GGA-PBEsol gives the (010) surface of Y$_{2}$FeC$_{2}$ [C2/m, #12] (thickness t = 10.0 Å) a surface formation energy of 1.36 J m-2. EAM (force field) gives the (001) surface of CoNi [Pnma] (9.9 Å film) a surface formation energy of 2.16 J m-2.